crystal & system & method & remark & result \\
\hline
the reaction IrF6* → IrF5* + F* on Si-terminated IrSi(011) (axes b < a < c) precovered with 3.8 N(CH3)2 per nm² & 1.57 nm² cell & r2SCAN+rVV10//rev-vdW-DF2 & the same calculation in rev-vdW-DF2 missed its lab check on clean surfaces' barriers; the layer rearranges into a higher form than its reference, and a lower one may exist; the clean surface's value is doubtful & energy of the transition state less that on the clean surface, both relative to the gas -0.15 eV \\
cuprite (Cu2O) & S in an interstitial position (S(i)), ground-state configuration along the migration path & DD-r2SCAN & a rival form or path lies close; the supercell may bias an open shell's anisotropy; depends on the cell's size; not checked against measurements & lowest principal value of the elastic dipole (positive if it expands the crystal) (charge 0) 13.8 eV; middle principal value of the elastic dipole (positive if it expands the crystal) (charge 0) 15.6 eV; highest principal value of the elastic dipole (positive if it expands the crystal) (charge 0) 17.0 eV \\
amorphous oxide of In and Ga in the atomic ratio 1:5 & O atom (bonded to 3 Ga; 3.71 Å from the defect) at interstitial H (charge +1; as a hydroxyl; nearest metals Ga at 2.3 Å, Ga at 2.6 Å, Ga at 2.8 Å, Ga at 2.8 Å and Ga at 2.8 Å) & LAK on r2SCAN geometries & such values missed their lab check; a learned potential made the glass & quadrupole coupling C_Q of ¹⁷O 4.56 MHz \\
a shorted capacitor of wurtzite Al0.67Sc0.33N (0001) between Ti-ended TiN(111) electrodes & 8 cation planes thick, ordered alloy with zigzag chains of the rarer cation, rock-salt TiN strained to fit the film, single domain, with In in place of all the outermost cations at its top interface, at the top electrode & LDA on r2SCAN+rVV10 geometries & the same calculation in r2SCAN+rVV10 missed its lab check; the electrode is strained by up to 5.6%; an interface reacted; includes any change in the interface's bonding & change in the electron barrier on polarization switching (pointing away from the electrode minus toward it) 0.74 eV \\
amorphous In2O3 & In atom (bonded to 5 O; 2.92 Å from the defect) at an O vacancy with one H 3.8 Å away (charge -1; as H on metal; the missing O was bonded to 3 In; the metals nearest to the vacant site are In at 1.8 Å, In at 1.9 Å, In at 2.2 Å, In at 3.5 Å and In at 3.5 Å) & LAK on r2SCAN geometries & such values missed their lab check, which had only other elements; a learned potential made the glass; it may ionize in a larger cell; metals trap two of the electrons, and in HSE06 such forms are almost never as stable as charge +1 & quadrupole coupling C_Q of ¹¹⁵In -240 MHz \\
reaction Ta(CH3)3Cl2(g) + 35/4 SiH2Cl2(g) → TaSi2(s) + 15/4 SiCl4(g) + 3 SiH3CH3(g) + 2 H2(g) + 9/2 HCl(g) & - & ωB97M-V with measured sublimation enthalpies and rev-vdW-DF2's formation energy of the solid & this method missed its lab check & reaction enthalpy at 298 K -0.33 eV \\
gas-phase dissociative electron attachment e⁻ + Ti(C5Me5)H3 → TiH3 + C5Me5⁻ & - & B2GP-PLYP-D3(BJ)//ωB97X-D3(BJ) & not checked against measurements & thermochemical threshold energy at 0 K 2.95 eV \\
neutral complex [Pt(NO3)2(H2O)2] in water & square planar, singlet, ligand bound by 2 O; ligand, in any protonation state: nitrate & B3LYP-D4/C-PCM with 12 explicit outer waters & - & mean bond length from Pt to the ligand's O 2.026 Å; mean bond length from Pt to water 2.042 Å; number of hydrogen bonds donated to the outer waters 3; number of hydrogen bonds accepted from the outer waters 4 \\
shorted metal-ferroelectric-metal structure of Pca2_1 Hf0.5Zr0.5O2(001) with Ti-terminated TiN(111) as top and bottom electrodes & 8 cation planes thick, ordered alloy, rock-salt TiN strained to fit the film, abrupt single-domain model, polarization counted from cubic fluorite, with W in place of all the outermost cations and 1 O added for each outermost cation at its top interface, at the bottom electrode & RPBE on r2SCAN+rVV10 geometries & the same calculation in r2SCAN+rVV10 missed its lab check; sensitive to spin; includes any change in the interface's bonding & change in the electron barrier on polarization switching (pointing away from the electrode minus toward it) 0.64 eV \\
H2O(ads) → OH(ads) + H(ads) on MeCp-covered Rh(111) (1.9 MeCp/nm²) & supercell area of 1.57 nm² & rev-vdW-DF2 & not checked against measurements & reaction energy (each species adsorbed separately) -0.09 eV \\
Zr(NEtMe)4 adsorbed on bare Ti(0001) & associative (non-dissociative) adsorption at 0.64 nm⁻² & r2SCAN+rVV10 & may include a change of the slab's magnetic state; the slab's magnetism is unchecked; the slab's magnetism is probably much exaggerated; at best metastable, as a reacted form is lower in r2SCAN+rVV10 & deformation energy of the surface 1.78 eV; deformation energy of the adsorbate 3.13 eV; interaction energy of the deformed adsorbate and surface -8.10 eV; nonlocal dispersion term of the adsorption energy -1.38 eV \\
gas-phase ligand exchange Rh(Me-amd)(CO)2 + AlCl3 → RhCl(CO)2 + Al(Me-amd)Cl2 & Me-amd: N,N'-dimethylacetamidinate & PBE0-D3(BJ)//ωB97X-D3(BJ) & not checked against measurements & transition-state enthalpy at 298 K (relative to the separated reactants, singlet path, step 2 of 2) -113.2 kJ/mol \\
acid hydrolysis of the Si–O bond in SiF3-OGa(OH)2(H2O) (gallium silicate cluster model) with H3O⁺ in aqueous solution & 3 added explicit waters, c(etchant) = 1 mol/L, along the associative path & r2SCAN-D4/SMD//B3LYP-D4 & this method missed its lab check; the change with temperature is unreliable; the metal has fewer neighbors than in many solids, so may react far more easily than its film; the metal may hold too few waters; forms with a further bridge, which can be much lower, were left out & log10 of the Eyring rate per bond in s⁻¹ (80 °C, 1 mol/L of etchant) 8.0; log10 of the Eyring rate per bond in s⁻¹ (160 °C, 1 mol/L of etchant) 7.9 \\
a free-standing (001) film of 6 cation layers cut from monoclinic (P21/c) ZrO2 & 2×1 cell, bare, doped with 1 Ca for Zr and 1 O vacancy per 54 Å² cell, dopants in the second cation layer & r2SCAN+rVV10 & not checked against measurements; includes a move of the O vacancy to the surface & mean change on doping in the bond vectors of cation layer 1 (counted from the face near the dopants) 0.43 Å; mean change on doping in the bond vectors of cation layer 2 (counted from the face near the dopants) 0.33 Å; mean change on doping in the bond vectors of cation layer 3 (counted from the face near the dopants) 0.06 Å; mean change on doping in the bond vectors of cation layer 4 (counted from the face near the dopants) 0.02 Å; mean change on doping in the bond vectors of cation layer 5 (counted from the face near the dopants) 0.01 Å; mean change on doping in the bond vectors of cation layer 6 (counted from the face near the dopants) 0.01 Å \\
solution-phase Si-Si bond oxidation of Si(SiH3)(OH)2-SiH3 (Si cluster model, oxidizer: H2O2, solvent: water) & oxidation in a single concerted step, etchant 1 M, no additional explicit water & ωB97M-V/SMD//B3LYP-D4 & this method missed its lab check; probably too high, as this functional overestimates saddles with a long O-O bond & Gibbs energy barrier at 25 °C (largest rise from the reactants or any minimum reached first) 135.0 kJ/mol; log10 of the Eyring rate per bond in s⁻¹ (25 °C, 1 mol/L of etchant) -10.9; log10 of the second-order Eyring rate constant per bond in L mol⁻¹ s⁻¹ (25 °C, dilute limit) -10.9 \\
amorphous InGaZnO4 of low density (5.24 g/cm³) & O atom (neighbours Zn at 1.92 Å (which has 4 O), In at 2.07 Å (4 O), In at 2.12 Å (4 O); 1.87 Å from the defect) at an O vacancy (charge +2; the missing O was bonded to 1 In, 1 Ga and 1 Zn; nearest metals Zn at 1.8 Å, In at 2.3 Å, Ga at 2.5 Å, Ga at 3.5 Å and In at 4.0 Å) & r2SCAN with a full core hole & such values missed their lab check; a learned potential made the glass; includes a lasting rearrangement of the glass & shift of the onset of the O K-edge absorption (relative to the same atom without the defect) 0.80 eV; shift of the centroid of the O K-edge absorption (relative to the same atom without the defect) -0.34 eV \\